Computed values

According to r²SCAN+rVV10, amorphous P14Se86 (remark: a learned potential made the glass) has a harmonic specific heat at 500 K of 0.337 J g⁻¹ K⁻¹ and a harmonic specific heat at 600 K of 0.339 J g⁻¹ K⁻¹.

At the r²SCAN+rVV10 level, amorphous 67HfO2·23.1ZrO2·9.9La2O3 (remark: a learned potential made the glass) shows a harmonic specific heat at 100 K of 0.132 J g⁻¹ K⁻¹, a harmonic specific heat at 150 K of 0.196 J g⁻¹ K⁻¹, a harmonic specific heat at 200 K of 0.244 J g⁻¹ K⁻¹, a harmonic specific heat at 250 K of 0.280 J g⁻¹ K⁻¹, a harmonic specific heat at 300 K of 0.306 J g⁻¹ K⁻¹ and a harmonic specific heat at 400 K of 0.338 J g⁻¹ K⁻¹.

According to r²SCAN+rVV10, amorphous Al43Ti36Hf21 oxide (remark: a learned potential made the glass) has a harmonic specific heat at 100 K of 0.169 J g⁻¹ K⁻¹, a harmonic specific heat at 150 K of 0.282 J g⁻¹ K⁻¹, a harmonic specific heat at 200 K of 0.378 J g⁻¹ K⁻¹, a harmonic specific heat at 250 K of 0.453 J g⁻¹ K⁻¹, a harmonic specific heat at 300 K of 0.510 J g⁻¹ K⁻¹ and a harmonic specific heat at 400 K of 0.586 J g⁻¹ K⁻¹.

According to r²SCAN+rVV10, amorphous Si47B34P19 oxide (remark: a learned potential made the glass) has a harmonic specific heat at 100 K of 0.286 J g⁻¹ K⁻¹, a harmonic specific heat at 150 K of 0.434 J g⁻¹ K⁻¹, a harmonic specific heat at 200 K of 0.562 J g⁻¹ K⁻¹, a harmonic specific heat at 250 K of 0.673 J g⁻¹ K⁻¹, a harmonic specific heat at 300 K of 0.768 J g⁻¹ K⁻¹ and a harmonic specific heat at 400 K of 0.918 J g⁻¹ K⁻¹.

According to r²SCAN+rVV10, amorphous Ge10Se57S33 (remark: a learned potential made the glass) has a harmonic specific heat at 500 K of 0.385 J g⁻¹ K⁻¹ and a harmonic specific heat at 600 K of 0.388 J g⁻¹ K⁻¹.

According to r²SCAN+rVV10, amorphous 78.8ZrO2·21.2Ta2O5 (remark: a learned potential made the glass) has a harmonic specific heat at 100 K of 0.151 J g⁻¹ K⁻¹, a harmonic specific heat at 150 K of 0.232 J g⁻¹ K⁻¹, a harmonic specific heat at 200 K of 0.295 J g⁻¹ K⁻¹, a harmonic specific heat at 250 K of 0.343 J g⁻¹ K⁻¹, a harmonic specific heat at 300 K of 0.377 J g⁻¹ K⁻¹ and a harmonic specific heat at 400 K of 0.422 J g⁻¹ K⁻¹.

According to r²SCAN+rVV10, amorphous 60ZrO2·17.6Bi2O3·22.4TiO2 (remark: a learned potential made the glass) has a harmonic specific heat at 100 K of 0.162 J g⁻¹ K⁻¹, a harmonic specific heat at 150 K of 0.240 J g⁻¹ K⁻¹, a harmonic specific heat at 200 K of 0.300 J g⁻¹ K⁻¹, a harmonic specific heat at 250 K of 0.343 J g⁻¹ K⁻¹, a harmonic specific heat at 300 K of 0.374 J g⁻¹ K⁻¹ and a harmonic specific heat at 400 K of 0.412 J g⁻¹ K⁻¹.

According to r²SCAN+rVV10, amorphous La80Zr13Hf7 oxide (remark: a learned potential made the glass) has a harmonic specific heat at 500 K of 0.377 J g⁻¹ K⁻¹ and a harmonic specific heat at 600 K of 0.384 J g⁻¹ K⁻¹.

At the r²SCAN+rVV10 level, amorphous (SiO2)0.9(SrO)0.1 (remark: a learned potential made the glass) shows a harmonic specific heat at 100 K of 0.258 J g⁻¹ K⁻¹, a harmonic specific heat at 150 K of 0.393 J g⁻¹ K⁻¹, a harmonic specific heat at 200 K of 0.507 J g⁻¹ K⁻¹, a harmonic specific heat at 250 K of 0.601 J g⁻¹ K⁻¹, a harmonic specific heat at 300 K of 0.681 J g⁻¹ K⁻¹ and a harmonic specific heat at 400 K of 0.803 J g⁻¹ K⁻¹.

According to r²SCAN+rVV10, amorphous 42.9Nb2O5·47.1HfO2·10TeO2 (remark: a learned potential made the glass) has a harmonic specific heat at 500 K of 0.453 J g⁻¹ K⁻¹ and a harmonic specific heat at 600 K of 0.469 J g⁻¹ K⁻¹.

At the r²SCAN+rVV10 level, amorphous Si0.84Ba0.06Al0.05B0.05O1.328N0.375 (remark: a learned potential made the glass) shows a harmonic specific heat at 100 K of 0.229 J g⁻¹ K⁻¹, a harmonic specific heat at 150 K of 0.364 J g⁻¹ K⁻¹, a harmonic specific heat at 200 K of 0.480 J g⁻¹ K⁻¹, a harmonic specific heat at 250 K of 0.579 J g⁻¹ K⁻¹, a harmonic specific heat at 300 K of 0.662 J g⁻¹ K⁻¹ and a harmonic specific heat at 400 K of 0.790 J g⁻¹ K⁻¹.

According to r²SCAN+rVV10, amorphous Ag17Se83 (remark: a learned potential made the glass) has a harmonic specific heat at 500 K of 0.293 J g⁻¹ K⁻¹ and a harmonic specific heat at 600 K of 0.295 J g⁻¹ K⁻¹.

At the r²SCAN+rVV10 level, amorphous Si60B40 oxynitride with 50% N (remark: a learned potential made the glass) shows a harmonic specific heat at 100 K of 0.220 J g⁻¹ K⁻¹, a harmonic specific heat at 150 K of 0.375 J g⁻¹ K⁻¹, a harmonic specific heat at 200 K of 0.519 J g⁻¹ K⁻¹, a harmonic specific heat at 250 K of 0.646 J g⁻¹ K⁻¹, a harmonic specific heat at 300 K of 0.756 J g⁻¹ K⁻¹ and a harmonic specific heat at 400 K of 0.931 J g⁻¹ K⁻¹.

According to r²SCAN+rVV10, amorphous Sn79Al7In7Zn7 oxide (remark: a learned potential made the glass) has a harmonic specific heat at 100 K of 0.159 J g⁻¹ K⁻¹, a harmonic specific heat at 150 K of 0.240 J g⁻¹ K⁻¹, a harmonic specific heat at 200 K of 0.304 J g⁻¹ K⁻¹, a harmonic specific heat at 250 K of 0.352 J g⁻¹ K⁻¹, a harmonic specific heat at 300 K of 0.388 J g⁻¹ K⁻¹ and a harmonic specific heat at 400 K of 0.433 J g⁻¹ K⁻¹.

At the r²SCAN+rVV10 level, amorphous (TiO2)0.788(ZnO)0.176(Ta2O5)0.036 (remark: a learned potential made the glass) shows a harmonic specific heat at 500 K of 0.703 J g⁻¹ K⁻¹ and a harmonic specific heat at 600 K of 0.729 J g⁻¹ K⁻¹.

At the r²SCAN+rVV10 level, amorphous Hf0.88Al0.12O0.95N0.66 (remark: a learned potential made the glass) shows a harmonic specific heat at 100 K of 0.112 J g⁻¹ K⁻¹, a harmonic specific heat at 150 K of 0.164 J g⁻¹ K⁻¹, a harmonic specific heat at 200 K of 0.206 J g⁻¹ K⁻¹, a harmonic specific heat at 250 K of 0.238 J g⁻¹ K⁻¹, a harmonic specific heat at 300 K of 0.263 J g⁻¹ K⁻¹ and a harmonic specific heat at 400 K of 0.294 J g⁻¹ K⁻¹.

According to r²SCAN+rVV10, amorphous Ge23Te77 (remark: a learned potential made the glass) has a harmonic specific heat at 100 K of 0.175 J g⁻¹ K⁻¹, a harmonic specific heat at 150 K of 0.195 J g⁻¹ K⁻¹, a harmonic specific heat at 200 K of 0.204 J g⁻¹ K⁻¹, a harmonic specific heat at 250 K of 0.209 J g⁻¹ K⁻¹, a harmonic specific heat at 300 K of 0.211 J g⁻¹ K⁻¹ and a harmonic specific heat at 400 K of 0.214 J g⁻¹ K⁻¹.

At the r²SCAN+rVV10 level, amorphous Zr60Ba40 oxide (remark: a learned potential made the glass) shows a harmonic specific heat at 100 K of 0.185 J g⁻¹ K⁻¹, a harmonic specific heat at 150 K of 0.263 J g⁻¹ K⁻¹, a harmonic specific heat at 200 K of 0.319 J g⁻¹ K⁻¹, a harmonic specific heat at 250 K of 0.358 J g⁻¹ K⁻¹, a harmonic specific heat at 300 K of 0.386 J g⁻¹ K⁻¹ and a harmonic specific heat at 400 K of 0.421 J g⁻¹ K⁻¹.

At the r²SCAN+rVV10 level, amorphous 70.1ZrO2·14.9Al2O3·14.9Sc2O3 (remark: a learned potential made the glass) shows a harmonic specific heat at 100 K of 0.188 J g⁻¹ K⁻¹, a harmonic specific heat at 150 K of 0.311 J g⁻¹ K⁻¹, a harmonic specific heat at 200 K of 0.409 J g⁻¹ K⁻¹, a harmonic specific heat at 250 K of 0.483 J g⁻¹ K⁻¹, a harmonic specific heat at 300 K of 0.537 J g⁻¹ K⁻¹ and a harmonic specific heat at 400 K of 0.607 J g⁻¹ K⁻¹.

According to r²SCAN+rVV10, amorphous 40.8Al2O3·39.4SiO2·19.7CaO (remark: a learned potential made the glass) has a harmonic specific heat at 100 K of 0.255 J g⁻¹ K⁻¹, a harmonic specific heat at 150 K of 0.418 J g⁻¹ K⁻¹, a harmonic specific heat at 200 K of 0.556 J g⁻¹ K⁻¹, a harmonic specific heat at 250 K of 0.669 J g⁻¹ K⁻¹, a harmonic specific heat at 300 K of 0.760 J g⁻¹ K⁻¹ and a harmonic specific heat at 400 K of 0.890 J g⁻¹ K⁻¹.

According to r2SCAN, amorphous Ta62Nb23Pd7B8 (remark: a learned potential made the glass) has a harmonic specific heat at 100 K of 0.119 J g⁻¹ K⁻¹, a harmonic specific heat at 150 K of 0.143 J g⁻¹ K⁻¹, a harmonic specific heat at 200 K of 0.154 J g⁻¹ K⁻¹, a harmonic specific heat at 250 K of 0.160 J g⁻¹ K⁻¹, a harmonic specific heat at 300 K of 0.164 J g⁻¹ K⁻¹ and a harmonic specific heat at 400 K of 0.169 J g⁻¹ K⁻¹.

According to r²SCAN+rVV10, amorphous Zr71Ta29 oxide (remark: a learned potential made the glass) has a harmonic specific heat at 500 K of 0.460 J g⁻¹ K⁻¹ and a harmonic specific heat at 600 K of 0.476 J g⁻¹ K⁻¹.

According to r²SCAN+rVV10, amorphous Ge15S85 (remark: a learned potential made the glass) has a harmonic specific heat at 500 K of 0.621 J g⁻¹ K⁻¹ and a harmonic specific heat at 600 K of 0.630 J g⁻¹ K⁻¹.

According to r²SCAN+rVV10, amorphous Sb57Te28Se15 (remark: a learned potential made the glass) has a harmonic specific heat at 100 K of 0.176 J g⁻¹ K⁻¹, a harmonic specific heat at 150 K of 0.195 J g⁻¹ K⁻¹, a harmonic specific heat at 200 K of 0.202 J g⁻¹ K⁻¹, a harmonic specific heat at 250 K of 0.206 J g⁻¹ K⁻¹, a harmonic specific heat at 300 K of 0.208 J g⁻¹ K⁻¹ and a harmonic specific heat at 400 K of 0.210 J g⁻¹ K⁻¹.

According to r²SCAN+rVV10, amorphous (In2O3)0.29(ZnO)0.465(SnO2)0.245 (remark: a learned potential made the glass) has a harmonic specific heat at 100 K of 0.180 J g⁻¹ K⁻¹, a harmonic specific heat at 150 K of 0.260 J g⁻¹ K⁻¹, a harmonic specific heat at 200 K of 0.321 J g⁻¹ K⁻¹, a harmonic specific heat at 250 K of 0.365 J g⁻¹ K⁻¹, a harmonic specific heat at 300 K of 0.396 J g⁻¹ K⁻¹ and a harmonic specific heat at 400 K of 0.435 J g⁻¹ K⁻¹.

At the r²SCAN+rVV10 level, amorphous As10Te30Se60 (at.%) (remark: a learned potential made the glass) shows a harmonic specific heat at 100 K of 0.206 J g⁻¹ K⁻¹, a harmonic specific heat at 150 K of 0.234 J g⁻¹ K⁻¹, a harmonic specific heat at 200 K of 0.248 J g⁻¹ K⁻¹, a harmonic specific heat at 250 K of 0.254 J g⁻¹ K⁻¹, a harmonic specific heat at 300 K of 0.258 J g⁻¹ K⁻¹ and a harmonic specific heat at 400 K of 0.262 J g⁻¹ K⁻¹.

According to r²SCAN+rVV10, amorphous Si0.53B0.47O1.177N0.392 (remark: a learned potential made the glass; the cells have voids) has a harmonic specific heat at 100 K of 0.261 J g⁻¹ K⁻¹, a harmonic specific heat at 150 K of 0.416 J g⁻¹ K⁻¹, a harmonic specific heat at 200 K of 0.555 J g⁻¹ K⁻¹, a harmonic specific heat at 250 K of 0.676 J g⁻¹ K⁻¹, a harmonic specific heat at 300 K of 0.781 J g⁻¹ K⁻¹ and a harmonic specific heat at 400 K of 0.949 J g⁻¹ K⁻¹.

At the r²SCAN+rVV10 level, amorphous B26C48N26 (ρ = 2.574 g/cm³) (remark: a learned potential made the glass) shows a harmonic specific heat at 100 K of 0.137 J g⁻¹ K⁻¹, a harmonic specific heat at 150 K of 0.292 J g⁻¹ K⁻¹, a harmonic specific heat at 200 K of 0.465 J g⁻¹ K⁻¹, a harmonic specific heat at 250 K of 0.637 J g⁻¹ K⁻¹, a harmonic specific heat at 300 K of 0.800 J g⁻¹ K⁻¹ and a harmonic specific heat at 400 K of 1.08 J g⁻¹ K⁻¹.

According to r²SCAN+rVV10, amorphous (Al2O3)0.78(Y2O3)0.22 (remark: a learned potential made the glass) has a harmonic specific heat at 500 K of 0.819 J g⁻¹ K⁻¹ and a harmonic specific heat at 600 K of 0.858 J g⁻¹ K⁻¹.

At the r²SCAN+rVV10 level, amorphous 38.5Ta2O5·46.2BaO·15.4Al2O3 (remark: a learned potential made the glass) shows a harmonic specific heat at 500 K of 0.377 J g⁻¹ K⁻¹ and a harmonic specific heat at 600 K of 0.390 J g⁻¹ K⁻¹.

At the r²SCAN+rVV10 level, amorphous 71.5ZnO·24.9SnO2·3.6Al2O3 (remark: a learned potential made the glass) shows a harmonic specific heat at 500 K of 0.535 J g⁻¹ K⁻¹ and a harmonic specific heat at 600 K of 0.551 J g⁻¹ K⁻¹.

According to r2SCAN, amorphous W75Hf11Ni8Si6 (remark: a learned potential made the glass; some cells are partly ordered) has a harmonic specific heat at 500 K of 0.149 J g⁻¹ K⁻¹ and a harmonic specific heat at 600 K of 0.150 J g⁻¹ K⁻¹.